DFT results

interstitial Cl in amorphous InGaZnO4 of low density (4.75 g/cm³) (at a site where it rests at charge -1 as a chloride ion, with Cl bonded to In at 2.60 Å, Ga at 2.67 Å, Fermi level at the conduction band minimum, against ½Cl2) was studied in DFT (r2SCAN) (remark: a learned potential made the glass; not checked against measurements; one site in one model; includes a lasting rearrangement of the glass), where its E_form, charge state -1 equals -1.54 eV.
Hf(N(CH3)2)2(NH) adsorbed on Hf/N-terminated HfN(100) was studied in optB88-vdW//rev-vdW-DF2 (remark: the same calculation in rev-vdW-DF2 missed its lab check; the program warned about an electronic state), where its E_f (vs. Hf(s), CH4(g), NH3(g), H2(g)) equals -0.86 eV.
Rh(cod)Cp adsorbed on Rh(111) precovered with 7.6 O per nm² (1.57 nm² cell, cod: 1,5-cyclooctadiene) was studied in RPBE//rev-vdW-DF2 (remark: the same calculation in rev-vdW-DF2 missed its lab check on clean surfaces; the search may have missed a lower arrangement of the layer), where its formation energy (against Rh(cod)Cp(g)) equals 0.25 eV and its change in adsorption energy relative to the clean surface (positive = weaker binding) equals 0.07 eV.
Within optB88-vdW//rev-vdW-DF2, SiH on Ir(211) (remark: the same calculation in rev-vdW-DF2 missed its lab check) is found to have an E_f (vs. SiH4(g), H2(g)) of -2.65 eV.
AlHF on W(110) was studied in RPBE//rev-vdW-DF2 (remark: the same calculation in rev-vdW-DF2 missed its lab check), where its formation energy with respect to solid Al and gas-phase HF equals -2.83 eV.
Within hybrid DFT (HSE06), F_i in a-In-Ga-Zn-O (In:Ga:Zn = 1:3:6) (site occupied as fluoride at defect charge -1, Zn cations 2.06, 2.10 and 2.23 Å from F, electron chemical potential at the CBM, ½F2 reference state) (remark: a learned potential made the glass; not checked against measurements; one site in one model) is found to have an E_form, charge state -1 of -3.62 eV.
CH3CH(CH3)NCHCNCH(CH3)CH3 adsorbed on the Si-terminated CoSi2(111) surface was studied in rev-vdW-DF2 (remark: this method missed its lab check), where its ΔE_form with CH4, NH3 and H2 gases as the energy reference equals 5.97 eV.
Within RPBE//rev-vdW-DF2, adsorbed SiBrCl on Si-terminated tetragonal WSi2(112) (remark: the same calculation in rev-vdW-DF2 missed its lab check) is found to have a formation energy w.r.t. HCl(g) + SiH4(g) + HBr(g) + H2(g) of -1.58 eV.
Within rev-vdW-DF2, the SiOC(CH3)(CHC(CH3)(O)) surface species on Ru(0001) (remark: this method missed its lab check; some starts fell apart, so it may be short-lived) is found to have a formation energy w.r.t. CH4(g) + H2O(g) + SiH4(g) + H2(g) of 2.40 eV.
Mo(CH3C(CH2)(CH3)N)((CH3)3CN)Cl2 adsorbed on Mo(110) was studied in r²SCAN+rVV10//rev-vdW-DF2 (remark: the same calculation in rev-vdW-DF2 missed its lab check), where its ΔEf (vs. Mo(s), CH4(g), NH3(g), HCl(g), H2(g)) equals 0.01 eV.
the N dopant at the O site of amorphous Ga-Zn-O with cation ratio Ga:Zn = 1:2 (EF at CBM, vs. ½N2 and ½O2, original O-site coordination: 1 Ga (1.92 Å) + 3 Zn (1.96, 1.99, 2.09 Å)) was studied in HISS (remark: a learned potential made the glass; not checked against measurements, and a related check on crystals missed; one site in one model), where its E_form, charge state +1 equals 6.46 eV and its E_form, charge state -1 equals 2.86 eV.
adsorbed cyclo-CH(Si)CHCHCHCH on the Si-terminated (210) surface of HfSi (indexed with b < c < a) was studied in RPBE//rev-vdW-DF2 (remark: the same calculation in rev-vdW-DF2 missed its lab check), where its ΔE_form with SiH4, CH4 and H2 gases as the energy reference equals 6.90 eV.
Al(C2H5)F adsorbed on an aluminum-terminated γ-TiAl(110) slab was studied in optB88-vdW//rev-vdW-DF2 (remark: the same calculation in rev-vdW-DF2 missed its lab check), where its E_f (vs. Al(s), CH4(g), HF(g), H2(g)) equals -1.54 eV.
N on O's site in amorphous In-Zn oxide (In:Zn = 1:3) (at an O site originally bonded to Zn at 1.95 Å, Zn at 1.98 Å, Zn at 2.01 Å, In at 2.22 Å, Fermi level at the conduction band minimum, against ½N2 and ½O2) was studied in HISS (remark: a learned potential made the glass; not checked against measurements, and a related check on crystals missed; a single hole may be bound too weakly; one site in one model), where its E_form, charge state 0 equals 4.94 eV.
Within DFT (r2SCAN), a C vacancy near the interface of SiO2 on 4H-SiC(11-20) (2.2 Å into the 4H-SiC from interface 2, at a site bonded to 4 Si, Fermi level at the VBM of 4H-SiC, against graphite) (remark: one site in one model; the defect moves or rebonds away from this site; not checked against measurements) is found to have an E_form(q = +1) of 0.47 eV and an E_form(q = 0) of 1.76 eV.
Within HISS, F_i in a-In-Ga-Zn-O (In:Ga:Zn = 1:3:2) (site where it relaxes to a fluoride ion in the -1 charge state, F coordinated to Ga (1.91 Å) and Zn (2.16 Å), Fermi level at the CBM, relative to ½F2) (remark: a learned potential made the glass; not checked against measurements; one site in one model) is found to have an E_form, charge state -1 of -4.07 eV.
The neutral Ta vacancy (V_Ta) in Ta4N3 (I4/mmm, no. 139) (ordered structure, rich conditions bounded by elemental reservoirs or zero-cost vacancies, competing compounds excluded) was studied in optB86b-vdW on r²SCAN geometries (remark: not checked against measurements), where its defect formation energy (Ta-rich) equals 0.79 eV and its defect formation energy (N-rich) equals 0.00 eV.
interstitial N2 in amorphous Ga-Zn-O (Ga:Zn = 1:5) (cavity-adjacent position occupied in the 0 charge state by molecular N2, both N atoms uncoordinated by metal, εF at the CBM, chemical potential taken from N2 gas) was studied in HSE06 (relaxed in HSE06) (remark: a learned potential made the glass; not checked against measurements; without dispersion; one site in one model), where its E_form, charge state 0 equals 1.43 eV.
an O vacancy in amorphous In-Ga-Zn oxide (In:Ga:Zn = 2:1:1) (mean over sites, Fermi level at the conduction band minimum, against ½O2) was studied in HISS (remark: a learned potential made the glass; not checked against measurements; some of its traps are shallow in r2SCAN, and may ionise in a larger cell), where its E_form, charge state 0 equals 3.91 eV.
Within r²SCAN+rVV10//rev-vdW-DF2, Ti(HF)(NH)F3 adsorbed on TiN(100) exposing both N and Ti atoms (remark: the same calculation in rev-vdW-DF2 missed its lab check; some starts fell apart, so it may be short-lived) is found to have an E_f (vs. Ti(s), HF(g), NH3(g), H2(g)) of -8.87 eV.
Within hybrid DFT (HSE06), chlorine incorporated in place of oxygen in an amorphous oxide of In, Ga and Zn in the atomic ratio 3:2:1 (mean over sites, Fermi level at the conduction band minimum, against ½Cl2 and ½O2) (remark: a learned potential made the glass; not checked against measurements; some of its traps are shallow in r2SCAN, and may ionise in a larger cell) is found to have an E_form, charge state -1 of 3.65 eV.
Within RPBE//rev-vdW-DF2, Ta(CH3O)2 adsorbed on the Si-terminated TaSi2(10-12) surface (remark: the same calculation in rev-vdW-DF2 missed its lab check) is found to have an E_f (vs. Ta(s), CH4(g), H2O(g), H2(g)) of 0.60 eV.
Within RPBE//rev-vdW-DF2, CHCC adsorbed on Al3Sc(111) exposing both Al and Sc atoms (remark: the same calculation in rev-vdW-DF2 missed its lab check) is found to have an E_f (vs. CH4(g), H2(g)) of 5.11 eV.
CH3N(CH3)CH2C adsorbed on NiAl(110) exposing both Al and Ni atoms was studied in rev-vdW-DF2 (remark: this method missed its lab check), where its ΔE_form with CH4, NH3 and H2 gases as the energy reference equals 3.73 eV.
Within hybrid DFT (HSE06), interstitial O2 in a-InGaZnO with In:Ga:Zn = 2:1:2 (adjacent to a void, where the 0 charge state is a spin-triplet O2 molecule with one O coordinated to no cation and the other to Zn at 2.44 Å, Fermi energy at the conduction band edge, with respect to gaseous O2) (remark: a learned potential made the glass; not checked against measurements, and a related check on crystals missed; without dispersion; one site in one model; includes a lasting rearrangement of the glass) is found to have an E_form, charge state -1 of 0.38 eV and an E_form, charge state -2 of 0.20 eV.
Within optB88-vdW//rev-vdW-DF2, Ni(PF3)2 adsorbed on Si-terminated NiSi2(111) (remark: the same calculation in rev-vdW-DF2 missed its lab check) is found to have an E_f (vs. Ni(s), HF(g), PH3(g), H2(g)) of -5.05 eV.
CH3N(CH2)CH2 on Pt(111) was studied in optB88-vdW//rev-vdW-DF2 (remark: the same calculation in rev-vdW-DF2 missed its lab check), where its ΔE_form with CH4, NH3 and H2 gases as the energy reference equals 1.83 eV.
F_i in a-In-Ga-Zn-O (In:Ga:Zn = 4:1:1) (site occupied as fluoride at defect charge -1, In cations 2.16, 2.26 and 2.38 Å from F, electron chemical potential at the CBM, ½F2 reference state) was studied in HSE06 (relaxed in HSE06) (remark: a learned potential made the glass; not checked against measurements; one site in one model), where its E_form, charge state -1 equals -2.74 eV.
an O vacancy near the interface of amorphous Al2O3 on amorphous InGaZn4O7 (1.3 Å into the amorphous Al2O3 from interface 2, at a site bonded to 2 Al + 1 In, Fermi level at the VBM of amorphous InGaZn4O7, against O2 molecules) was studied in DFT (r2SCAN) (remark: one site in one model; includes a wider rearrangement of the stack; a lower structure may be missing; not checked against measurements), where its E_form(q = +2) equals 0.21 eV.
Cu(cyclo[CH2CH2CHCHCH2CHCHCH])(hfac) adsorbed on Cu(111) (hfac: hexafluoroacetylacetonate) was studied in RPBE//rev-vdW-DF2 (remark: the same calculation in rev-vdW-DF2 missed its lab check; some starts fell apart, so it may be short-lived), where its ΔEf (vs. Cu(s), CH4(g), H2O(g), HF(g), H2(g)) equals 22.95 eV.
H_i in a-In-Ga-Zn-O (In:Ga:Zn = 2:3:1) (mean over sites, EF = Ec, versus ½H2) was studied in HSE06 (relaxed in HSE06) (remark: a learned potential made the glass; not checked against measurements), where its E_form, charge state +1 equals -0.61 eV and its defect formation energy ΔEf(q = -1) with q = -1 limited to hydride geometries equals 0.98 eV.
O_i in a-In-Ga-Zn-O (In:Ga:Zn = 3:1:2) (peroxide site, distances for charge 0: r(In–O_a) = 2.15, 2.17 Å, r(Zn–O_b) = 2.00 Å, r(In–O_b) = 2.26 Å, EC − EF = 0, ref. ½O2) was studied in hybrid DFT (HSE06) (remark: a learned potential made the glass; not checked against measurements, and a related check on crystals missed; one site in one model), where its E_form, charge state 0 equals 1.21 eV and its E_form, charge state -2 equals -0.52 eV.